CoNiTa4 (I422) / r²SCAN / Co NQCC (absolute value) 24.0 MHz / highest Co NQR frequency 5.13 MHz / electric field gradient Vzz at Ni 2.13 ×10²¹ V/m² / asymmetry parameter η of the Ni EFG tensor 0.00 / Ni NQCC (absolute value) 8.36 MHz / highest Ni NQR frequency 4.18 MHz
Co2MnTe6 (C2/m) / r2SCAN+rVV10 / Mn NQCC (absolute value) 8.49 MHz / highest Mn NQR frequency 2.34 MHz
CuMg2Se3 (P63/mcm) / r²SCAN / Mg NQCC (absolute value) 2.21 MHz / highest Mg NQR frequency 0.663 MHz / electric field gradient Vzz at Se -9.39 ×10²¹ V/m² / asymmetry parameter η of the Se EFG tensor 0.04
Ag2GaY (P63/mmc) / r²SCAN / Ga NQCC (absolute value) 32.1 MHz / highest Ga NQR frequency 16.1 MHz
VMn2Co5 (I4/mmm) / r²SCAN / Mn NQCC (absolute value) 5.14 MHz / highest Mn NQR frequency 1.54 MHz
La2O2(CN2) (P-3m1) / r²SCAN / N NQCC (absolute value) 0.646 MHz / highest N NQR frequency 0.485 MHz
Cl2O2Sr2Zn (I4/mmm) / r²SCAN / Zn NQCC (absolute value) 43.9 MHz / highest Zn NQR frequency 13.2 MHz / electric field gradient Vzz at O 5.71 ×10²¹ V/m² / asymmetry parameter η of the O EFG tensor 0.51 / O NQCC (absolute value) 3.54 MHz / highest O NQR frequency 1.01 MHz
H2O6P2Ti (P-3) / r2SCAN+U+rVV10 / O NQCC (absolute value) 5.53 MHz / highest O NQR frequency 1.66 MHz
AsMnPt5 (P4/mmm) / r²SCAN / As NQCC (absolute value) 22.1 MHz / highest As NQR frequency 11.0 MHz
GeP4Rb2Zn3 (C222) / r²SCAN / Ge NQCC (absolute value) 9.92 MHz / highest Ge NQR frequency 1.65 MHz / electric field gradient Vzz at P 6.00 ×10²¹ V/m² / asymmetry parameter η of the P EFG tensor 0.01
DyH3NiO7S (Pnma) / r2SCAN+U / S NQCC (absolute value) 1.69 MHz / highest S NQR frequency 0.869 MHz
AcCoCsO4 (P21/m) / r2SCAN+U / Co NQCC (absolute value) 58.2 MHz / highest Co NQR frequency 12.4 MHz / electric field gradient Vzz at Ac -24.0 ×10²¹ V/m² / asymmetry parameter η of the Ac EFG tensor 0.99
bismuth titanium niobate (P21) / r²SCAN / Nb NQCC (absolute value) 38.4 MHz / highest Nb NQR frequency 6.32 MHz
BaBiCl6Cs (P-31c) / r2SCAN+rVV10 / Ba NQCC (absolute value) 34.2 MHz / highest Ba NQR frequency 17.1 MHz / electric field gradient Vzz at Bi 0.94 ×10²¹ V/m² / asymmetry parameter η of the Bi EFG tensor 0.00 / Bi NQCC (absolute value) 9.55 MHz / highest Bi NQR frequency 1.59 MHz
Au3GaSb (P21/m) / r²SCAN / Sb NQCC (absolute value) 189 MHz / highest Sb NQR frequency 53.6 MHz
B2Co5NbSc2 (P4/mbm) / r²SCAN / Nb NQCC (absolute value) 7.16 MHz / highest Nb NQR frequency 1.19 MHz / electric field gradient Vzz at B -0.15 ×10²¹ V/m² / asymmetry parameter η of the B EFG tensor 0.53 / B NQCC (absolute value) 0.144 MHz / highest B NQR frequency 0.075 MHz
spinel magnesium manganite (I41/amd) / r2SCAN+U / Mn NQCC (absolute value) 13.4 MHz / highest Mn NQR frequency 3.61 MHz / electric field gradient Vzz at O -2.79 ×10²¹ V/m² / asymmetry parameter η of the O EFG tensor 0.65 / O NQCC (absolute value) 1.73 MHz / highest O NQR frequency 0.484 MHz
C10H8ClNO (P-1) / r2SCAN+rVV10 / N NQCC (absolute value) 4.06 MHz / highest N NQR frequency 3.06 MHz / electric field gradient Vzz at Cl 33.3 ×10²¹ V/m² / asymmetry parameter η of the Cl EFG tensor 0.18 / Cl NQCC (absolute value) 65.8 MHz / highest Cl NQR frequency 33.1 MHz
BiPdSr (P-6m2) / r2SCAN+rVV10 / Pd NQCC (absolute value) 158 MHz / highest Pd NQR frequency 47.3 MHz / electric field gradient Vzz at Bi 21.0 ×10²¹ V/m² / asymmetry parameter η of the Bi EFG tensor 0.00 / Bi NQCC (absolute value) 215 MHz / highest Bi NQR frequency 35.8 MHz
BiCaI6Tl (P312) / r2SCAN+rVV10 / I NQCC (absolute value) 566 MHz / highest I NQR frequency 160 MHz
BaCu4SbP2 (P4/mmm) / r²SCAN / Cu NQCC (absolute value) 22.5 MHz / highest Cu NQR frequency 11.2 MHz / electric field gradient Vzz at Sb -1.67 ×10²¹ V/m² / asymmetry parameter η of the Sb EFG tensor 0.00 / Sb NQCC (absolute value) 21.9 MHz / highest Sb NQR frequency 6.58 MHz
C16H20MnN2O18 (P-1) / r2SCAN+U+rVV10 / Mn NQCC (absolute value) 9.60 MHz / highest Mn NQR frequency 2.67 MHz
Al2BiSc5 (I4/mcm) / r²SCAN / Bi NQCC (absolute value) 218 MHz / highest Bi NQR frequency 36.3 MHz
Cs2H2O7P2 (C2/c) / r²SCAN / H NQCC (absolute value) 0.142 MHz / highest H NQR frequency 0.112 MHz / electric field gradient Vzz at P 6.04 ×10²¹ V/m² / asymmetry parameter η of the P EFG tensor 0.97
K2ZnGe2O6 (C2221) / r²SCAN / Zn NQCC (absolute value) 7.66 MHz / highest Zn NQR frequency 2.29 MHz / electric field gradient Vzz at Ge -7.83 ×10²¹ V/m² / asymmetry parameter η of the Ge EFG tensor 0.55 / Ge NQCC (absolute value) 37.1 MHz / highest Ge NQR frequency 6.03 MHz
C11H14BrKN4O2Pt (C2/m) / r2SCAN+rVV10 / O NQCC (absolute value) 9.64 MHz / highest O NQR frequency 2.72 MHz / electric field gradient Vzz at Br 1.26 ×10²¹ V/m² / asymmetry parameter η of the Br EFG tensor 0.20 / Br NQCC (absolute value) 9.37 MHz / highest Br NQR frequency 4.72 MHz
ZrCo2Ga5 (I4/mmm) / r²SCAN / Co NQCC (absolute value) 18.0 MHz / highest Co NQR frequency 3.86 MHz
Sc6InGa (P4/mmm) / r²SCAN / Ga NQCC (absolute value) 1.98 MHz / highest Ga NQR frequency 0.990 MHz
I2InLi (Pnma) / r2SCAN+rVV10 / In NQCC (absolute value) 62.1 MHz / highest In NQR frequency 10.3 MHz
C24H23NO5S (P1) / r2SCAN+rVV10 / S NQCC (absolute value) 26.3 MHz / highest S NQR frequency 13.6 MHz
BaGaPdSn (R3m) / r²SCAN / Pd NQCC (absolute value) 90.1 MHz / highest Pd NQR frequency 27.0 MHz / electric field gradient Vzz at Ga 6.30 ×10²¹ V/m² / asymmetry parameter η of the Ga EFG tensor 0.00 / Ga NQCC (absolute value) 26.1 MHz / highest Ga NQR frequency 13.0 MHz
Ge2PrRu2 (I4/mmm) / r²SCAN / Ge NQCC (absolute value) 39.3 MHz / highest Ge NQR frequency 6.55 MHz